Simulation summary

LAK predicts that ordered Ge0.25Si0.75 (space group P3m1, No. 156) ((0001) plane strained biaxially by +2.4%) has a V/N of 22.1 Å3/atom. DFT (PBEsol) predicts that Gd5YAg4Al2 (space group I4/mmm) has a V/N of 23.3 Å3/atom. r2SCAN+SOC predicts that BaSr2CaTe4 (space group P2/m, No. 10) ((100) plane strained biaxially by -0.5%) has a V/N of 37.8 Å3/atom. MACE-MPA-0 (machine-learned potential) gives InGaAlP3 (space group P3m1, No. 156) a V/N of 22.7 Å3/atom. DFT-LDA predicts that Rh3Ni (space group P-6m2, No. 187) (remark: not the ground state; doubtful) has a V/N of 12.6 Å3/atom. HSE06 hybrid DFT gives ZrNi2Hg3 (space group P6/mmm) a V/N of 18.4 Å3/atom. r2SCAN meta-GGA predicts that LaYV2O8 (space group I-4m2, No. 119) has a V/N of 14.2 Å3/atom. PET-OMat-S (machine-learned potential) predicts that Hf2Nb7 (space group C2/m, No. 12) has a V/N of 19.1 Å3/atom.